First-principles data

Task: estimate the HSEsol result for Pt$_3$Cu$_2$ [No. 166] (under 16 GPa pressure) (remark: doubtful: the average over energy may be far from the value at the Fermi level itself, and can even change the other way).
Answer: average DOS within approximately ±0.2 eV of the Fermi level 0.463 states/eV per atom

Task: estimate the PET-OMAD-S (machine-learned potential) result for Ti$_7$MnGe$_4$ [No. 12] ((001) plane strained biaxially by -0.8%).
Answer: ΔE vs. the undeformed cell 2.069 meV/atom and half-trace of the in-plane stress tensor (compression negative) -2.746 GPa

Task: estimate the LAK result for AgTlSnClF$_5$ [No. 1] (remark: doubtful: it includes the strain energy of another functional's geometry).
Answer: excess enthalpy over a mechanical mixture of P312 AgTlSnF$_6$ and P312 AgTlSnCl$_6$ -12.10 meV/atom

Task: estimate the r²SCAN result for CuAgZnIn [No. 216].
Answer: average DOS within approximately ±0.2 eV of the Fermi level 0.175 states/eV per atom

Q: What does HSE give for LaPd$_2$Ga$_3$ [No. 191]?
A: The theoretical electronic band gap is 0.00 eV.

Q: What does PET-OMat-S (machine-learned potential) give for Ga$_5$AlAs$_6$ [No. 21]?
A: The Debye temperature from elastic constants is 327.4 K.

Task: estimate the LDA result for SrCaAl2Si2O8F2 [C2].
Answer: m$_h$* (harmonic average over directions) 3.047 m0

Task: estimate the PET-OMAD-S (machine-learned potential) result for ordered Cs$_{0.8}$K$_{0.2}$H [No. 166].
Answer: bulk elastic modulus 10 GPa

Q: What does HSE give for Sc$_2$Co$_3$Al [No. 166] (remark: doubtful: it relaxed to a cell whose proportions differ from the given one's by over 8%)?
A: The mean atomic volume is 13.9 Å^3/atom.

Task: estimate the rigid-ion Morse (force field) result for CaSc$_2$ZrO$_6$ [No. 146] (under 2.5 GPa pressure).
Answer: mean atomic volume 12.5 Å^3/atom

Q: What does PET-OMat-S (machine-learned potential) give for TiCoCuSn [No. 216]?
A: The bulk elastic modulus is 147 GPa.

Task: estimate the r²SCAN result for Pt$_2$Ag$_5$ [No. 12].
Answer: a 9.125 angstrom, b-axis length 4.075 angstrom, c-axis length 6.287 angstrom, density ρ 13.30 g/cm³, mean nearest-neighbour (NN) spacing 2.816 angstrom and lattice parameter β (conventional cell) 96.83 deg

Q: What does GGA-PBEsol give for ScRhCu$_2$ [No. 139]?
A: The C13 is 115.7 GPa, the C33 is 211.4 GPa, the C44 is 89.21 GPa, the polarization-averaged intraband plasma energy is 3.931 eV, the ħω_p,ab is 3.639 eV and the c-axis unscreened plasma energy is 4.457 eV.

Task: estimate the LDA result for ZnInPS [No. 160].
Answer: mean atomic volume 21.8 Å^3/atom

Task: estimate the r²SCAN+D4 result for In$_3$GaAlAs$_5$ [No. 160].
Answer: theoretical electronic band gap 0.30 eV

Q: What does r²SCAN give for Ba2LaRuO6 [P-1, No. 2] (+1% (100) biaxial strain, out-of-plane dimension fixed) (remark: not the ground state)?
A: The lowest zone-centre optic mode frequency (negative when imaginary) is 50.45 cm^-1.